| Formula | Symmetry | Method | Result |
|---|---|---|---|
| CaNbO3 | Pnma | r²SCAN | root-mean-square Fermi velocity 4.89 10⁵ m/s; plasma frequency along a 3.88 eV; plasma frequency along b 4.23 eV; plasma frequency along c 4.03 eV |
| Mg2AuGa8 | P4/mmm | r²SCAN | root-mean-square Fermi velocity 10.40 10⁵ m/s; plasma frequency along a 7.80 eV; plasma frequency along b 7.80 eV; plasma frequency along c 6.69 eV |
| SnSb4As3 | Pm | r²SCAN | root-mean-square Fermi velocity 7.81 10⁵ m/s |
| Po2Te | P-3m1 | r²SCAN | root-mean-square Fermi velocity 11.67 10⁵ m/s; plasma frequency along a 6.59 eV; plasma frequency along b 6.59 eV; plasma frequency along c 7.02 eV |
| Ba3ScGe | P4/nmm | r²SCAN | root-mean-square Fermi velocity 2.04 10⁵ m/s; plasma frequency along a 1.39 eV; plasma frequency along b 1.39 eV; plasma frequency along c 0.90 eV |
| In3Se4 | R-3m | r²SCAN | root-mean-square Fermi velocity 8.63 10⁵ m/s; plasma frequency along a 3.99 eV; plasma frequency along b 3.99 eV; plasma frequency along c 1.32 eV |
| Ag3Zn2Ga | P-3m1 | r²SCAN | root-mean-square Fermi velocity 13.79 10⁵ m/s; plasma frequency along a 8.26 eV; plasma frequency along b 8.26 eV; plasma frequency along c 7.78 eV |
| Nb7O12F9 | R-3 | r²SCAN | root-mean-square Fermi velocity 1.87 10⁵ m/s |
| Mg3Cd3In | R3 | r²SCAN | root-mean-square Fermi velocity 10.92 10⁵ m/s |
| HfCuSn | P63mc | r²SCAN | root-mean-square Fermi velocity 4.98 10⁵ m/s; plasma frequency along a 2.30 eV; plasma frequency along b 2.30 eV; plasma frequency along c 4.81 eV |
| LiBa3Ca4 | R-3m | r²SCAN | root-mean-square Fermi velocity 2.15 10⁵ m/s; plasma frequency along a 1.73 eV; plasma frequency along b 1.73 eV; plasma frequency along c 1.97 eV |
| Cu4Zn3Ga | R-3m | r²SCAN | root-mean-square Fermi velocity 13.50 10⁵ m/s; plasma frequency along a 9.05 eV; plasma frequency along b 9.05 eV; plasma frequency along c 8.56 eV |
| AlB2-type ZrB2 | P6/mmm | r²SCAN | root-mean-square Fermi velocity 9.55 10⁵ m/s; plasma frequency along a 4.61 eV; plasma frequency along b 4.61 eV; plasma frequency along c 4.44 eV |
| HgTl3 | Pm-3m | r²SCAN | root-mean-square Fermi velocity 11.72 10⁵ m/s; plasma frequency along a 8.71 eV; plasma frequency along b 8.71 eV; plasma frequency along c 8.71 eV |
| Ni4GeSi7 | P-43m | r²SCAN | root-mean-square Fermi velocity 6.30 10⁵ m/s; plasma frequency along a 4.75 eV; plasma frequency along b 4.75 eV; plasma frequency along c 4.75 eV |
| Lu3As2Se | Immm | r²SCAN | root-mean-square Fermi velocity 8.61 10⁵ m/s; plasma frequency along a 4.21 eV; plasma frequency along b 4.67 eV; plasma frequency along c 4.48 eV |